Compound & Symmetry & System & Method & Remark & Result \\
\hline
Sn2GeZnO4 & Pm & sheet, 2 layers & optB88-vdW & - & hole effective mass m$_h$* harmonically averaged over directions 0.996 mₑ \\
B2 RuAl & - & neutral N$_{\mathrm{i}}$ defect, 32-atom cell, Al-rich & PBE & - & formation energy E$_f$ 0.68 eV \\
Ga$_3$N$_2$P & #156 & Ge$_{\mathrm{Ga}}$ defect (site 3 of 6), 1 in 18 & LDA & doubtful: it includes the strain energy of another functional's geometry & substitution energy 0.92 eV \\
(11$\bar{2}$0)-oriented Ga$_2$Al$_3$As$_4$Sb surface & #160 & 6.2 Å film & PBE & - & average nearest-neighbour interatomic distance 2.493 Å; vertical distance between the film's topmost and bottommost nuclei 5.008 Å; closest atom–atom distance 2.449 Å \\
MoWSe$_4$ & - & isolated sheet & r2SCAN & - & electron affinity χ 3.72 eV \\
(11$\bar{2}$0)-oriented ZnSiN$_2$ surface & #160 & 7.7 Å film & PBE & - & surface energy γ 0.99 J/m² \\
Ni3Pb2S2 & R-3m & In substituting for Pb (8-fold site), 1 in 8 & r2SCAN & - & cell parameter a 5.598 Å; c 13.61 Å; average distance from the dopant site to its 8 nearest neighbors 2.800 Å; change in average atomic volume -0.932 % \\
zinc-blende AlAs & F-43m & Si substituting for Al, 1 in 16 & PBEsol & doubtful & M$_{tot}$ per cell 0.058 μ_B; maximum local spin moment 0.006 μ_B \\
Ag3NbS4 & P-43m & - & HSE06@PBE & - & calculated band gap 2.85 eV \\
Tl$_2$VCS & #187 & - & PET-OMat-S (machine-learned potential) & without LO-TO splitting & highest Γ-point phonon frequency 479 cm⁻¹ \\
WMoSTe$_3$ & #156 & neutral V$_{\mathrm{Mo}}$ defect, 24-atom cell & r2SCAN+rVV10 & doubtful & M$_{tot}$ per cell 0.375 μ_B; maximum local spin moment 0.067 μ_B \\
Pt$_2$Ni & - & (0001)-oriented film, about 13 Å thick ({111} on the underlying cubic axes), with Rh for the outermost Pt & PBEsol & - & average nearest-neighbour interatomic distance 2.536 Å; thickness t measured between outermost atomic centres 10.44 Å; first-neighbor distance from a substitutional site to the film's host atoms 2.504 Å \\